Calculated properties

According to DFT-r2SCAN, Y4Mg3Ir (space group P4/mmm) has a L* (CIELAB colour) of 75, a CIE 1976 a* coordinate of 3, a yellowness (b*) of 1 and a chroma C* of 3.
At the DFT-r2SCAN level, La$_{3}$Pd$_{2}$PtIn$_{3}$ (space group No. 189) shows an interband part of Im ε(ω) at a photon energy of 0.5 eV of 67, an interband part of Im ε(ω) at a photon energy of 0.75 eV of 32, an interband part of Im ε(ω) at a photon energy of 1 eV of 24, an interband part of Im ε(ω) at a photon energy of 1.25 eV of 24, an interband part of Im ε(ω) at a photon energy of 1.5 eV of 24 and an interband part of Im ε(ω) at a photon energy of 2 eV of 17.
At the DFT-r2SCAN level, SrPtSeO$_{6}$ (space group No. 149) shows an ab-plane effective electron mass of 1.5 mₑ and an electron effective mass along the c axis of 9.7 mₑ.
At the r2SCAN+U level, Sr2Ca2Co3FeO12 (space group Pm) shows a J$_{s}$ of 0.68 T and a spin polarization at E$_{F}$ of 98 %.
At the DFT-r2SCAN level, NbZnGaAl (space group I-4m2) shows a V$_{zz}$ at the Al nucleus of -1.13 ×10²¹ V/m², an electric field gradient asymmetry η at the aluminum nucleus of 0.00, a magnitude of the Al quadrupole coupling constant of 4.02 MHz and a highest NQR transition frequency for Al of 1.20 MHz.
Experiment gives Sc2SiO5 (monoclinic C2/c) a refractive index of 1.84 (single crystal, middle principal value). According to r2SCAN shifted to the HSE06 gap, Sc$_{2}$SiO$_{5}$ (scandium oxyorthosilicate) (space group No. 141) has a refractive index perpendicular to the c axis at 589 nm of 1.85 and a n (E ∥ c, λ = 589 nm) of 1.79.
According to DFT-r2SCAN, Mn$_{3}$Se$_{4}$ (space group No. 2) has a slope of ln(magnetic moment) vs. ln(volume) of 0.25 and a bulk modulus of elasticity of 40.5 GPa.
At the DFT-r2SCAN level, Sc$_{2}$Au$_{3}$ (space group No. 139) shows a D(E$_{F}$) with spin-orbit interaction of 0.43 per eV per atom.
According to DFT-r2SCAN, Y2MgHfO6 (space group R3) has an energy separation between the two highest valence bands of 0.00 eV.
At the r2SCAN+rVV10 level, C3H7N2NaO5 (space group P212121) shows a V$_{zz}$ at the Na nucleus of -0.80 ×10²¹ V/m², an electric field gradient asymmetry η at the sodium nucleus of 0.46, a magnitude of the Na quadrupole coupling constant of 2.01 MHz and a highest NQR transition frequency for Na of 1.04 MHz.
At the r2SCAN+rVV10 level, Sr$_{2}$In$_{2}$Bi$_{3}$ (space group No. 12) shows an electronic density of states at the Fermi level N(E$_{F}$) of 0.19 per eV per atom.
At the r2SCAN+rVV10 level, PdTiSe2 (space group C2/m) shows a nearest-neighbour Pd–Se distance of 2.45 angstrom and a nearest-neighbour Ti–Se distance of 2.48 angstrom.